formula  space group  system  method  result  experiment
TlAgMnSnCl6  R3  -  r2SCAN  optical absorption threshold at 10 per micron 3.474 eV; R(589 nm) 14.08 %; RI at 589 nm 2.201; optical extinction coefficient at a wavelength of 589 nm 0.000; RI at 193 nm 2.035; optical extinction coefficient at a wavelength of 193 nm 1.248  -
tetragonal perovskite TiBaO₃  -  +5.4% [100]/[001] shear strain  MN15  optical absorption threshold at 10 per micron 6.053 eV; R(589 nm) 12.49 %; RI at 589 nm 2.093; optical extinction coefficient at a wavelength of 589 nm 0.000; RI at 193 nm 2.922; optical extinction coefficient at a wavelength of 193 nm 0.450  unstrained TiBaO3 (P4mm): refractive index 2.49 (at 514 nm)
SeO₂  Pmc2₁  biaxially strained by -1% in the (010) plane  GAM  optical absorption threshold at 10 per micron 4.274 eV; R(589 nm) 13.58 %; RI at 589 nm 2.167; optical extinction coefficient at a wavelength of 589 nm 0.000; RI at 193 nm 1.911; optical extinction coefficient at a wavelength of 193 nm 1.405  unstrained SeO2 (P42/mbc): refractive index 1.76 (at 589 nm)
AlLiCs₂H₆  Fm3̄m  -  DSH  optical absorption threshold at 10 per micron 6.001 eV; R(589 nm) 8.946 %; RI at 589 nm 1.853; optical extinction coefficient at a wavelength of 589 nm 0.000; RI at 193 nm 2.828; optical extinction coefficient at a wavelength of 193 nm 0.761  -
NbTaIn₂O₈  P2  -  HSE06  optical absorption threshold at 10 per micron 5.406 eV; R(589 nm) 12.81 %; RI at 589 nm 2.115; optical extinction coefficient at a wavelength of 589 nm 0.000; RI at 193 nm 2.807; optical extinction coefficient at a wavelength of 193 nm 1.038  -
Al₃InS₄  P6₃mc  -  r2SCAN+D3(BJ)  optical absorption threshold at 10 per micron 3.073 eV; R(589 nm) 20.89 %; RI at 589 nm 2.684; optical extinction coefficient at a wavelength of 589 nm 0.000; RI at 193 nm 2.647; optical extinction coefficient at a wavelength of 193 nm 1.862  -
Al3B3N3SbP2  P31m  +1.5% biaxial strain in the (0001) plane  r2SCAN  optical absorption threshold at 10 per micron 2.776 eV; R(589 nm) 26.33 %; RI at 589 nm 3.106; optical extinction coefficient at a wavelength of 589 nm 0.075; RI at 193 nm 2.655; optical extinction coefficient at a wavelength of 193 nm 1.486  -
V₂ZrBaO₈  P3̄m1  -  PBEsol  optical absorption threshold at 10 per micron 3.603 eV; R(589 nm) 13.48 %; RI at 589 nm 2.160; RI at 193 nm 1.914  -
CdGe2Br6  C2/m  on the lattice of PbGe2Br6  rev-vdW-DF2  optical absorption threshold at 10 per micron 3.157 eV; R(589 nm) 20.63 %; RI at 589 nm 2.665; optical extinction coefficient at a wavelength of 589 nm 0.000; RI at 193 nm 0.856; optical extinction coefficient at a wavelength of 193 nm 1.028  -
HfO₃  Cmcm  biaxially strained by +1% in the (010) plane  DD-RSH-CAM  optical absorption threshold at 10 per micron 10.06 eV; R(589 nm) 7.953 %; RI at 589 nm 1.786; optical extinction coefficient at a wavelength of 589 nm 0.000; RI at 193 nm 1.924; optical extinction coefficient at a wavelength of 193 nm 0.000  -
LiBSe2  I-42d  -  r2SCAN  optical absorption threshold at 10 per micron 4.168 eV; R(589 nm) 19.86 %; RI at 589 nm 2.608; optical extinction coefficient at a wavelength of 589 nm 0.000; RI at 193 nm 2.547; optical extinction coefficient at a wavelength of 193 nm 2.469  -
SnInCuSe₄  Imma  -  r2SCAN  optical absorption threshold at 10 per micron 1.446 eV; R(589 nm) 30.10 %; RI at 589 nm 3.293; optical extinction coefficient at a wavelength of 589 nm 0.644; RI at 193 nm 1.685; optical extinction coefficient at a wavelength of 193 nm 2.178  -
HI₃  P2₁/m  -  rev-vdW-DF2  optical absorption threshold at 10 per micron 1.677 eV; R(589 nm) 30.23 %; RI at 589 nm 2.869; optical extinction coefficient at a wavelength of 589 nm 1.216; RI at 193 nm 2.198; optical extinction coefficient at a wavelength of 193 nm 0.680  -
HfSi3C4  Amm2  Imm2 order with 42% unlike pairs  PBEsol  optical absorption threshold at 10 per micron 2.550 eV; R(589 nm) 32.92 %; RI at 589 nm 3.681; optical extinction coefficient at a wavelength of 589 nm 0.198; RI at 193 nm 2.440; optical extinction coefficient at a wavelength of 193 nm 2.318  -
ZnPb₂Ge₂O₇  P4̄2₁m  under 9 GPa  r2SCAN  optical absorption threshold at 10 per micron 4.178 eV; R(589 nm) 13.18 %; RI at 589 nm 2.140; optical extinction coefficient at a wavelength of 589 nm 0.000; RI at 193 nm 2.167; optical extinction coefficient at a wavelength of 193 nm 1.080  -
HfPtS3Te  P3m1  +4.5% uniaxial strain along [0001]  rev-vdW-DF2  optical absorption threshold at 10 per micron 1.224 eV; R(589 nm) 39.17 %; RI at 589 nm 3.808; optical extinction coefficient at a wavelength of 589 nm 1.386; RI at 193 nm 1.896; optical extinction coefficient at a wavelength of 193 nm 1.915  -